Q: What does GGA-PBEsol give for ZrMoN2 in R-3m?
A: The D(E) averaged from about 0.2 eV below to about 0.2 eV above E$_{F}$ is 0.530 states/eV per atom and the average electron speed at the Fermi level is 4.862 10⁵ m/s.

Task: estimate the r²SCAN result for FeB-type TiSi (-1.5% uniaxial strain along [010]).
Answer: calculated E$_{g}$ 0.0 eV
In the lab, unstrained TiSi (Pnma) shows a band gap of 0 eV (metallic, no gap).